formula & system & theory & remark & enthalpy at 298 K relative to the separated reactants [kJ/mol] \\
\hline
pre-reaction complex of the gas-phase protolysis Sn(OH)Cl + H$_2$O → Sn(OH)$_2$ + HCl & calculated as a singlet & r2SCAN-D4//ωB97X-D3(BJ) & not checked against measurements & -56.7 \\
the reactant complex of the gas-phase ligand exchange SiH2ClCH3 + AlH3 → SiH3Cl + AlH2(CH3) & singlet & r2SCAN-D4//ωB97X-D3(BJ) & not checked against measurements & -40.9 \\
gas-phase adduct of Mo(C$_6$H$_6$)(CO)$_2$ with SiH$_2$Cl$_2$ preceding oxidative addition to form Mo(SiH$_2$Cl)(C$_6$H$_6$)Cl(CO)$_2$ & calculated as a singlet & ωB97M-V//ωB97X-D3(BJ) & not checked against measurements & -169.6 \\
encounter complex of PtF$_6$ and (CH$_3$)$_3$CNH$_2$ in the gas-phase protolysis yielding Pt((CH$_3$)$_3$CNH)F$_5$ and HF & triplet spin state & PW6B95-D3(BJ)//ωB97X-D3(BJ) & not checked against measurements; strong spin-orbit coupling is left out & -234.6 \\